r2SCAN meta-GGA gives TaMnGe (space group P-62m) a formation energy of -0.34 eV/atom.